Computed values

Within harmonic transition-state theory on rev-vdW-DF2, the reaction Ni(cyclo[C(CHCH3)CHCHCHCH])* → Ni* + cyclo[C(CHCH3)CHCHCHCH]* on Al-terminated NiAl(100) (remark: this method missed its lab check on barriers; the saddle is mainly another motion than the bond's breaking) is found to have a 200 °C forward rate constant, log10(k/s⁻¹) of 6.3, a 300 °C forward rate constant, log10(k/s⁻¹) of 7.4, a 400 °C forward rate constant, log10(k/s⁻¹) of 8.2 and a log10(k_rev/s⁻¹) at 300 °C, per site at unit coverages of 6.8. Within rev-vdW-DF2, the GaSe(1L)/In2Te3(1L) stack (polar In2Te3, α-In2Se3 prototype) (2×2 GaSe on the octahedral side of a √3×√3 polar layer strained to match, 30° twist, P away from GaSe) (remark: not checked against measurements; sensitive to the choice of valence shells) is found to have an interlayer binding energy of 12.95 meV/Å^2 and a van der Waals gap (distance between facing atomic planes) of 3.500 Å. A C atom (bonded to 3 H and Al) of intact adsorbed AlMeCl2 on (0001) surface of ruthenium with every fcc hollow occupied by one hydrogen atom (adsorbate coverage of 0.99 per nm²) was studied in RPBE ΔSCF on r2SCAN+rVV10 geometries (remark: not checked against measurements), where its core-level C 1s binding-energy shift (relative to C bonded to 3 H and Al in gaseous AlMeCl2, after adding the adsorbate-free surface's work function) equals -2.84 eV. the rupture of the Si–N bond of Si(NH2)2F-N(SiH3)2 (a molecular model of silicon nitride) by the OH⁻ anion together with the N(CH3)4⁺ cation in water (explicit solvation by 3 extra waters, 1 molar etchant in preassociated form, associative channel) was studied in LC-ωPBE-D3(BJ)/SMD//B3LYP-D4 (remark: this method missed its lab check; ωB97M-V's Si-N barriers are far below those from measured etch rates), where its free energy of activation ΔG_act (25 °C, max. rise from reactants or any prior minimum) equals 58.8 kJ mol⁻¹ and its decadic logarithm of the Eyring–Polanyi rate per bond in s⁻¹ at 25 °C with the pre-formed etchant complex at 1 mol dm⁻³ equals 2.5. A substitutional W impurity at the Si site in sinoite (disilicon dinitride oxide) was studied in HSE, where its shortest W–O separation, defect charge -4 equals 1.96 Å and its off-centre displacement of the W atom at charge -4 equals 0.75 Å. Within rev-vdW-DF2, the P penetration TS at Al3Sc(111) (Al/Sc-terminated) (between the most favorable on-surface site and the most favorable site in the first 2.15 Å below the surface, 1.1 P atoms/nm²) (remark: the saddle leads to a state with a displaced host atom) is found to have a frequency ν of the softer of the two P vibrations perpendicular to the diffusion path, host held fixed of 230 cm⁻¹ and a vibrational wavenumber of P in the frozen host (upper of two modes normal to the path) of 286 cm⁻¹. Within transition-state theory on r2SCAN+rVV10 with RPBE's prefactor, an individual aluminum atom adsorbed on the (0001) surface of cobalt under an equibiaxial compressive strain of 1.5% (remark: not checked against measurements) is found to have a hopping rate per path in the easiest direction at 25 °C of 6.2e+09 s⁻¹, a hopping rate per path in the easiest direction at 100 °C of 2e+10 s⁻¹ and a hopping rate per path in the easiest direction at 250 °C of 7.5e+10 s⁻¹. a pair of parallel-oriented MoSi2N4 septuple layers stacked AbBcBbA BcCaCcB from bottom to top (biaxial strain of -4%, stacking sequence read from the bottom up, capital letters denote anions) was studied in rev-vdW-DF2 with spin-orbit coupling (remark: not checked against measurements), where its difference in mean electrostatic potential at the atomic sites (upper layer minus lower) equals 82.8 mV. Ga-doped m-Hf0.25Zr0.75O2 (P21/c), 12.5 cat% Ga, with 3.12% compensating O vacancies (stress-free, Zr21Hf7Ga4O62 SQS supercell, one configuration) was studied in HSE06 on r2SCAN+rVV10 geometries (remark: not checked against measurements; the polar phase is strongly distorted), where its offset of the highest occupied level from that of the polar Pca2_1 phase, aligned at the anions equals 0.02 eV and its conduction-band-minimum shift from the polar Pca21 phase's value, anion-aligned equals -0.10 eV. A Ga atom (neighbours O at 1.84, 1.84, 1.87 and 1.87 Å; nearest metal Ga at 2.92 Å; 2.0 Å from the defect) at an O vacancy (charge +2; the missing O was bonded to 3 Ga; nearest metals Ga at 1.8 Å, Ga at 2.0 Å, Ga at 2.4 Å, Ga at 3.2 Å and Ga at 3.2 Å) in amorphous gallium zinc oxide with an atomic Ga:Zn ratio of 5:1 was studied in r2SCAN ΔSCF (remark: not checked against measurements; a learned potential made the glass; without the cell's charged background, about 0.2 eV higher per unit of positive charge), where its Ga 2p core-level shift (CLS) from the mean Ga binding energy in the pristine film equals 0.43 eV. The Mg interstitial in GaAlSb2 (P-4m2) (alloy with ordered site occupancies, growth conditions best suited to forming the defect, μ_Mg − μ_Mg(elemental) = -0.54 eV) was studied in r2SCAN+rVV10 with HSE06 band edges (remark: a lower state may be missing; not checked against measurements), where its charge-state +2 formation energy (EF at the VB maximum) equals 0.46 eV and its charge-state +1 formation energy (EF at the VB maximum) equals 1.30 eV. wurtzite AlN containing 8.33 at.% yttrium relative to total cations ((0001) thin film, 0% epitaxial strain, one Al44Y4N48 SQS supercell, lowest unconstrained path found for ferroelectric switching of 48 f.u.) was studied in r²SCAN (remark: not checked against measurements), where its transition-state energy for polarization switching, relative to the initial polar state equals 71.2 meV per formula unit. a shorted capacitor of tetragonal (P4mm) PbZr0.5Ti0.5O3 (001) between O-ended IrO2(101) electrodes (11 cation planes thick, ending in (Zr,Ti)O2, ordered alloy, rutile IrO2 strained to fit the film, abrupt single-domain model) was studied in RPBE on r2SCAN+rVV10 geometries (remark: not checked against measurements; the electrode is strained by up to 5.9%; an electrode reconstructed), where its Ez in the film (+z along the out-of-plane polarization) equals -5.1 MV/cm. The removal of one surface atom as H2O(g) on rearranged form of bare monoclinic HfO2(001), after adsorbing 11.4 HBr per nm² (1.05 nm² cell) was studied in RPBE//r2SCAN+rVV10 (remark: not checked against measurements; a rebuilt layer, which a real surface needn't reach; an upper bound), where its minimum removal energy over the sites sampled, any ligands coming from the surface equals 0.32 eV. Within rev-vdW-DF2, the band of the Si-O stretch of OH bonded to Si (the higher in wavenumber of 2 such; one mode per cell) at the reacting site after the step O-H* + O-Hf(OH)3* → (O)2Hf(OH)2* + H2O (earlier: HfCl4 binds at O-H and loses Cl as HCl, then H2O replaces the grafted group's Cl with OH, releasing HCl (three times)) on amorphous SiO2 with 4.1 OH/nm² (supercell cross-section 1.5 nm²) (remark: not checked against measurements; one small patch, and a learned potential made the glass; the product may have lower forms) is found to have an infrared intensity per cell for polarization perpendicular to the surface of 200 km/mol. Within PBEsol on HSE06 geometries, an O vacancy (charge 0; 0.8 Å into the amorphous Al2O3 from the interface; nearest its centre are In at 1.4 Å, Al at 1.9 Å and O at 2.8 Å) in a stack of Al2O3/cation-terminated In0.5Ga0.5As(001) (remark: atoms' shifts narrowly missed their lab check; one small model of the interface; the alloy is an ordered stand-in; atoms move off their sites) is found to have a defect-induced initial-state In 3d core-level shift for one atom 1.4 Å from the defect center of -0.41 eV, a defect-induced initial-state Al 2p core-level shift for one atom 1.9 Å from the defect center of 0.21 eV, a defect-induced initial-state O 1s core-level shift for one atom 2.8 Å from the defect center of 0.33 eV, a defect-induced initial-state O 1s core-level shift for one atom 3.0 Å from the defect center of -0.19 eV, a defect-induced initial-state Ga 2p core-level shift for one atom 3.2 Å from the defect center of 0.40 eV and a defect-induced O 1s XPS binding energy shift in the initial-state approximation for the one atom of the lower-valued of 2 types located 3.3 Å from the center of the defect of 0.15 eV.